Calculated properties

We ran rev-vdW-DF2 on the sublimation 1/2 Zn2(C7H16NO)2(Et)2(s) → ZnC9H21NO(g) (C7H16NO has SMILES CN(C)CCC(C)(C)[O-]) (molecular crystal, space group P21/c, Z = 2 in the primitive cell) (remark: this method missed its lab check on differences between like compounds) and found that its ZPE(gas) − ZPE(crystal) is -3.6 kJ/mol.
When SiCl2I2 adsorbed on RhSi(011) (MnP type, b < a < c setting) with Si termination is calculated with RPBE//rev-vdW-DF2 (remark: the same calculation in rev-vdW-DF2 missed its lab check), the adsorption energy (negative values indicate binding) is 0.24 eV and the formation energy with HCl(g), SiH4(g), HI(g) and H2(g) as reference species is -2.25 eV.
We ran ωB97M-V/SMD//B3LYP-D4 on the second intermediate in the aqueous cleavage of the Si-N bond of SiH2(NH2)-NHSiH3 (a cluster model of hydrogen-rich nitride or polysilazane) by acid hydrolysis with H3O⁺ (3 further explicit waters, etchant at 1 mol/L, associative path; at this point: adduct) and found that its Wiberg bond index of the Si–N bond to the leaving group is 0.75, its q_IAO(central Si) is 1.25 e, its IAO charge on the leaving N is -1.17 e and its Wiberg bond index of the newly formed Si–O bond is 0.51.
When the recoil ejection of SiF3 from the surface of HF-modified Si(100) (6.8 HF nm⁻² added to the bare p(2×2) buckled-dimer surface) (outward momentum normal to the surface imparted to the entire SiF3 moiety, attached via 1 Si–Si bond with its Si lying 1.17 Å beneath the topmost atom, 1.18 nm² simulation cell, 0 K) is calculated with HSE06 on r2SCAN geometries (remark: the same calculation in r2SCAN missed its lab check on differences between elements' cohesive energies), the single-point removal energy of neutral SiF3 with no geometry optimization is 3.12 eV.
We ran ωB97M-V/C-PCM//B3LYP-D4 on the transformation of HF plus Ge(OH)(GeH3)2(SiH3) into GeH4 plus GeF(OH)(GeH3)(SiH3) under aqueous conditions (undissociated solutes at 1 mol L⁻¹ in pure water, no explicit solvent molecules) (remark: checked against only a few measurements) and found that its free-energy change ΔG from reactants to products at 25 °C is -42.3 kJ/mol.
We ran optB88-vdW//rev-vdW-DF2 on loss of one H atom from adsorbed TaH3 to the surface, forming TaH2* and H*, on Si-terminated TaSi2(10-12) (remark: this method puts whole depositions too far uphill; the surface itself rearranges) and found that its surface reaction energy ΔE, each adsorbate in its own cell is -0.05 eV.
We ran r2SCAN+rVV10 on a free-standing (-111) film of 6 cation layers cut from monoclinic (P21/c) HfO2 (bare, doped with 1 Ca for Hf and 1 O vacancy per 44 Å² cell, dopants in the middle layers) (remark: not checked against measurements) and found that its solution energy (taking up rock-salt CaO and giving off monoclinic HfO2) is 1.730 eV per Ca and its size of the change in the vacuum-level discontinuity caused by doping is 0.15 eV.
We ran r²SCAN on an In atom (bonded to 5 O; 3.69 Å from the defect) at an O vacancy (charge +2; the missing O was bonded to 3 In; nearest metals In at 2.2 Å, In at 2.5 Å, Ga at 2.7 Å, Zn at 2.7 Å and Zn at 2.8 Å) in non-crystalline In–Ga–Zn oxide with [In]:[Ga]:[Zn] = 2:1:1 (remark: not checked against measurements; a learned potential made the glass; includes a lasting rearrangement of the glass; without the cell's charged background, about 0.2 eV higher per unit of positive charge; with the core hole its sign may differ) and found that its In 1s XPS binding energy shift (initial-state approximation) referenced to the mean of all In sites in the defect-free film is 0.53 eV and its defect-induced initial-state shift in the In 1s binding energy of the same atom is 0.23 eV.
When an In atom (bonded to 4 O and 1 H; to 6 O without the defect; 1.95 Å from the defect) at an O vacancy holding two H (charge 0; as two H on metals; the missing O was bonded to 3 In and 1 Zn; nearest metals In at 2.1 Å, In at 2.3 Å, Zn at 2.3 Å, In at 2.4 Å and Zn at 2.9 Å) in amorphous InGaZnO4 is calculated with r²SCAN (remark: such values missed their lab check, which had only other elements; a learned potential made the glass; includes a lasting rearrangement of the glass), the quadrupole coupling constant C_Q of ¹¹⁵In is -207 MHz and the electric field gradient asymmetry parameter is 0.76.
We ran r2SCAN with spin–orbit coupling on AuCu3-type Sn3Y [Pm-3m] (remark: not checked against measurements; the phonons aren't converged) and found that its resistivity–mean free path product, constant-λ approximation is 9.58 ×10⁻¹⁶ Ω m².
We ran rev-vdW-DF2 on the CCHCHC* + O* → CCHCC* + OH* step on the (0001) surface of Co and found that its transition-state C–H bond length for the bond being broken is 1.54 angstrom, its TS H···O distance (bond formation) is 1.13 angstrom, its imaginary frequency of the transition state (magnitude, rigid slab) is 1008 1/cm, its Q_ads^TS (Bader, net) is -1.77 e and its ZPE(TS) − ZPE(reactant state) is -0.16 eV.
We ran ωB97M-V//r2SCAN+rVV10 on the reaction O-TaCl4* + SiH4 → O-TaHCl3* + SiH3Cl (ligand swap with a co-reactant; following O-H* + TaCl5 → O-TaCl4* + HCl; the grafted Ta is bonded to one O and one OH of the surface) on α-cristobalite SiO2(101) with 4.9 Q3 silanols (single Si-OH) per nm² (periodic surface cell, 1.63 nm²) (remark: not checked against measurements) and found that its Ea (relative to the adsorbed state) is 1.11 eV, its transition-state energy relative to the separated reactants is 0.80 eV, its backward barrier from the adsorbed products is 0.64 eV and its overall reaction barrier, maximum energy rise from any state to a subsequent state, including product desorption is 1.11 eV.
When an O atom (of a hydroxyl; neighbours Zn at 1.99 Å (which has 4 O), In at 2.15 Å (6 O); H at 0.986 Å; 0.99 Å from the defect) at interstitial H (charge +1; as a hydroxyl; nearest metals Zn at 2.3 Å, Zn at 2.5 Å, In at 2.7 Å, Ga at 2.9 Å and Ga at 3.0 Å) in non-crystalline In–Ga–Zn oxide with [In]:[Ga]:[Zn] = 2:2:1 is calculated with r²SCAN (remark: such values missed their lab check; a learned potential made the glass; includes a lasting rearrangement of the glass), the C_Q(¹⁷O) is -5.11 MHz and the electric field gradient asymmetry parameter is 0.37.
When gaseous IrCp(NH3) (name: ammine(cyclopentadienyl)iridium) is calculated with ωB97X-D3(BJ), the minimum Ir–C distance between central atom and ligand is 2.164 angstrom, the longest Ir(center)–C(ligand) distance is 2.309 angstrom, the R_Ir–N is 2.137 angstrom and the Cp(centroid)–Ir–N is 146 degrees.
When the reaction SiH2Cl* → SiH2* + Cl* on Si-terminated tetragonal MoSi2(112) is calculated with rev-vdW-DF2 (remark: the saddle is mainly another motion than the bond's breaking), the transition-state Si–Cl bond length for the bond being broken is 2.08 angstrom, the imaginary frequency of the transition state (magnitude, rigid slab) is 20 1/cm, the Q_ads^TS (Bader, net) is -0.05 e and the ZPE(TS) − ZPE(reactant state) is -0.02 eV.
We ran HISS on the O-site F dopant in amorphous InGaZnO (In/Ga/Zn = 1/3/6) (mean across sites) (remark: a learned potential made the glass; not checked against measurements) and found that its reaction energy ΔE for V_O (charge 0) + ½F2 → filled site (charge +1) with EF at the conduction band minimum (negative if favourable) is -4.22 eV and its reaction energy ΔE for V_O (charge +2) + ½F2 → filled site (charge +1) with EF at the conduction band minimum (negative if favourable) is -5.28 eV.
We ran HSE06 on r2SCAN geometries on an In atom (bonded to 6 O; 3.50 Å from the defect) (the higher in coupling of 2 such) at an O vacancy holding two H (charge +2; as one H on metal and a hydroxyl; the missing O was bonded to 1 In and 2 Ga; nearest metals Ga at 1.7 Å, Ga at 2.2 Å, In at 2.4 Å, In at 3.2 Å and Ga at 3.4 Å) in amorphous InGaO_x (In/Ga = 3/1) (remark: such values missed their lab check, which had only other elements; a learned potential made the glass; includes a lasting rearrangement of the glass) and found that its quadrupole coupling constant C_Q of ¹¹⁵In is 254 MHz.
When dinickel phosphide (Ni2P) [P-62m] (cell and coordinates from the r²SCAN meta-GGA) is calculated with GGA-PBEsol, the average carrier speed at the Fermi level is 3.49 ×10⁵ m/s.
When a Zn atom (bonded to 4 O; 3.02 Å from the defect) at an O vacancy holding two H (charge 0; as two H on metals; the missing O was bonded to 2 In and 2 Zn; nearest metals In at 2.1 Å, Zn at 2.2 Å, Zn at 2.3 Å, In at 2.3 Å and Zn at 3.3 Å) in amorphous InZnO_x (In/Zn = 2/1) is calculated with HSE06 on r2SCAN geometries (remark: such values missed their lab check; a learned potential made the glass; the sign means little, as η is near 1), the C_Q (e²qQ/h) of ⁶⁷Zn is -21.6 MHz.
We ran LDA on r2SCAN+rVV10 geometries on a freestanding (011)-oriented Hf0.5Zr0.5O2 thin film 8 cation layers thick, cut from the ferroelectric orthorhombic Pca2_1 phase (polar axis c, Hf and Zr in alternate planes, at -3% biaxial strain, with 1 × (OH⁻ added on the positive face and H⁺ added on the negative face) per 35 Å² cell) (remark: not checked against measurements; rough, as the bare film leaves this phase) and found that its ΔE per surface charge pair added by H2O uptake, vs. the bare slab (negative if favorable) is -0.833 eV.
We ran ωB97M-V//ωB97X-D3(BJ) on the gas-phase dissociation AlCl(NiPr2)⁺ → Al(NiPr2)⁺ + Cl (remark: not checked against measurements) and found that its dissociation energy at 0 K is 4.60 eV.
We ran HSE06 on r2SCAN geometries on a Zn atom (bonded to 4 O; 3.64 Å from the defect) at interstitial H (charge +1; as a hydroxyl; nearest metals Zn at 2.4 Å, Zn at 2.6 Å, Zn at 2.6 Å, Zn at 2.6 Å and Zn at 2.7 Å) in amorphous In-Zn oxide (In:Zn = 1:2) (remark: such values missed their lab check; a learned potential made the glass; the structure isn't a minimum in HSE06) and found that its C_Q (e²qQ/h) of ⁶⁷Zn is -9.6 MHz.
We ran HSE on AlPt2 [Pnma] (after r2SCAN structural relaxation, unit cell with b < a < c) and found that its ρ₀λ product along a (constant mean free path approximation) is 26.2 ×10⁻¹⁶ Ω m², its b-axis ρ₀λ figure of merit in the constant-mean-free-path approximation is 14.6 ×10⁻¹⁶ Ω m², its resistivity–mean free path product for transport along c, constant-λ approximation is 12.7 ×10⁻¹⁶ Ω m² and its product of bulk resistivity and electron mean free path ρ0λ (constant λ, conductivity averaged over directions) is 16.2 ×10⁻¹⁶ Ω m².
We ran ωB97X-D3(BJ) on the product complex of the gas-phase protolysis Ir(MeCp)(chd) + HI → Ir(chd)I + MeCpH (singlet; MeCpH: 1-methylcyclopentadiene, chd: 1,3-cyclohexadiene) and found that its entropy difference ΔS vs. free reactants (298 K, 1 bar) is -167.0 J/(mol K) and its Hirshfeld group charge Q of the atoms originating from the first reactant is 0.19 e.